Computed values

Calculations on Ca4Ga2N3H (space group P4mm) with r²SCAN+rVV10 yield a cell volume per atom of 15.4 Å3/atom.